According to PBEsol on HSE06 geometries, an In dangling bond (backed by two P and one O) (charge 0; spin moment 1 μB; 0.4 Å into the InP from the interface; nearest its centre are In at 0.0 Å, O at 2.2 Å and P at 2.6 Å) in a stack of Al₂O₃ on indium-terminated (001) InP (remark: atoms' shifts narrowly missed their lab check; one small model of the interface) has an initial-state O 1s XPS shift produced by the defect at a single atomic site 4.3 Å from its center of 0.07 eV.

According to r²SCAN+rVV10, t-KNbO₃(001) (space group P4mm) between TiN(001) electrodes in short circuit (17 cation planes thick, ending in KO, rock-salt TiN strained to fit the film, started as one domain, polarity named as it started, planes counted from the interface that the polarization points away from) (remark: not checked against measurements; the electrode is strained by up to 6.0%; the film split into two opposed domains, so its polarization and field are only means) has an out-of-plane polar off-centering of cations relative to anions in cation plane 7 of 0.07 Å, an out-of-plane polar off-centering of cations relative to anions in cation plane 8 of 0.08 Å, an out-of-plane polar off-centering of cations relative to anions in cation plane 9 of 0.03 Å, an out-of-plane polar off-centering of cations relative to anions in cation plane 10 of 0.00 Å, an out-of-plane polar off-centering of cations relative to anions in cation plane 11 of -0.03 Å and an out-of-plane polar off-centering of cations relative to anions in cation plane 12 of -0.08 Å.

At the DFT (r2SCAN) level, an O atom (bonded to 1 In and 2 Ga; 2.58 Å from the defect) at interstitial H (charge +1; as a hydroxyl; nearest metals Zn at 2.6 Å, In at 2.6 Å, Ga at 2.6 Å, In at 2.7 Å and Zn at 2.8 Å) in amorphous InGaZnO₄ (a-InGaZnO₄) (remark: not checked against measurements; a learned potential made the glass; includes a lasting rearrangement of the glass; without the cell's charged background, about 0.2 eV higher per unit of positive charge; with the core hole its sign may differ) shows an O 1s binding energy shift without final-state effects, relative to the O average in the defect-free film of -0.33 eV and an initial-state oxygen 1s core-electron binding energy minus that of the same atom without the defect of -0.09 eV.

According to rev-vdW-DF2, Al(MeCp)(CH3)2 adsorbed on Al-terminated D023-ZrAl3(110) (remark: this method missed its lab check on binding energies; some starts fell apart, so it may be short-lived) has a free energy of adsorption with harmonic vibrational contributions at 200 °C and 10 Pa of -0.06 eV, a free energy of adsorption with harmonic vibrational contributions at 300 °C and 10 Pa of 0.25 eV and a free energy of adsorption with harmonic vibrational contributions at 400 °C and 10 Pa of 0.55 eV.

According to r²SCAN+rVV10 on rescaled r²SCAN geometries, interstitial O in NbN [P-6m2] (most stable site, O next to 3 Nb and 6 N, O taken from H2O with release of H2) (remark: not checked against measurements) has an energy of solution ΔE_sol (ZPE not included) of 2.56 eV and an E_sol incl. r2SCAN ZPE of 2.39 eV.

According to DFT (r2SCAN), Mg on C's site next to a vacancy of C in C [Fd-3m] (in its lowest form at each charge) (remark: the spin is unsure) has a lowest principal elastic dipole moment at charge -1 and EF = Ev (positive sign: defect expands the lattice) of 5.4 eV, an intermediate principal value of the elastic dipole tensor (positive = expansive) for charge state -1, Fermi level at the VBM of 17.4 eV and a highest elastic dipole principal value for the defect with charge -1, Fermi level at the top of the valence band (expansion positive) of 29.4 eV.

According to r²SCAN+rVV10, the etch step (*Ge)GeH3 + HCl(g) → *GeH + GeH3Cl(g) (HCl breaking the last Ge-Ge back bond) on (111)-oriented germanium in which every top surface atom carries one H atom (1.25 nm² supercell) (remark: this method missed its lab check on barriers) has a ΔE‡ relative to the adsorbed reactants of 1.51 eV, a transition-state energy relative to the separated reactants of 1.38 eV, a reverse barrier height measured from the adsorbed product state of 1.65 eV and an overall activation barrier including desorption (largest uphill energy difference from any state to a later one) of 1.51 eV.

At the r²SCAN-D4/SMD//B3LYP-D4 level, the aqueous cleavage of the Si-F bond of Si(OH)3-F by water (6 further explicit waters, in pure water, associative path) (remark: this method missed its lab check; in ωB97M-V/SMD it lies below a neighboring minimum, so is no barrier from that side) shows a TS2 free energy referenced to the free reactants (H-transfer step, T = 25 °C) of 26.8 kJ mol⁻¹.